First-principles data

When the gas-phase dissociation YMeCl2 → YCl2 + CH3 is calculated with CCSD(T)//ωB97X-D3(BJ) (remark: not checked against measurements), the bond dissociation energy at 0 K is 2.89 eV.
When aqueous-phase [Cu(CH5N)(H2O)5]2+ (octahedral, doublet, ligand bound by 1 amine N; ligand, in any protonation state: methylamine) is calculated with B3LYP-D4/C-PCM with no outer waters, the highest harmonic vibrational frequency is 3838 cm^-1.
When an O atom (bonded to 2 In, 1 Ga and 1 Zn; 3.40 Å from the defect) at an O vacancy holding one H (charge -1; as H on metal; the missing O was bonded to 1 In, 1 Ga and 1 Zn; nearest metals Ga at 2.1 Å, Zn at 2.3 Å, Zn at 3.1 Å, In at 3.4 Å and Zn at 3.5 Å) in amorphous In-Ga-Zn-O (In:Ga:Zn = 1:3:6) is calculated with HSE06 on r²SCAN geometries (remark: such values missed their lab check; a learned potential made the glass; it may ionize in a larger cell; metals trap two of the electrons, and in HSE06 such forms are almost never as stable as charge +1), the ¹⁷O quadrupolar coupling constant C_Q is 4.39 MHz.
We ran rev-vdW-DF2 on CCC* on Mo(321) (remark: this method missed its lab check) and found that its formation energy relative to CH4(g) and H2(g) is 3.08 eV.
We ran r²SCAN on an In atom (bonded to 6 O; to 5 O without the defect; 3.32 Å from the defect) at an O vacancy (charge +2; the missing O was bonded to 3 In and 1 Zn; nearest metals In at 2.4 Å, In at 2.6 Å, Zn at 2.6 Å, In at 2.7 Å and In at 3.3 Å) in amorphous In-Ga-Zn oxide (In:Ga:Zn = 4:1:1) (remark: such values missed their lab check, which had only other elements; a learned potential made the glass) and found that its ¹¹⁵In quadrupole coupling C_Q (eQV_zz/h) is 224 MHz and its quadrupolar asymmetry is 0.74.
We ran PBEsol (partly with r²SCAN force constants) + T-matrix and Boltzmann transport on an antimony-on-indium substitution (Sb_In) in rhombohedral ZnInGaO4 in R3m, rhombohedral (ordered host, defect charge +2, carrier scattering of phonons omitted, direction-averaged) (remark: the same calculation in r2SCAN missed its lab check on dopants that give free carriers; the defect's scattering is probably a little low; the real, disordered material conducts heat much less well) and found that its defect concentration for a 10% reduction in lattice thermal conductivity at 300 K is 1.2e+20 per cm³.
We ran HSE06 on r²SCAN geometries on an O atom (bonded to 3 In; 3.59 Å from the defect) at interstitial H (charge +1; as a hydroxyl; nearest metals In at 2.6 Å, Zn at 2.6 Å, In at 2.7 Å, In at 3.1 Å and In at 3.2 Å) in amorphous oxide of In and Zn in the atomic ratio 2:1 (remark: such values missed their lab check; a learned potential made the glass; includes a lasting rearrangement of the glass) and found that its ¹⁷O quadrupolar coupling constant C_Q is 4.35 MHz.
When Ta-site La in amorphous Ta4N5 (site average) is calculated with PBEsol on r²SCAN geometries (remark: not checked against measurements; a learned potential made the glass), the substitution energy with bulk La and bulk Ta as reference states is 0.19 eV.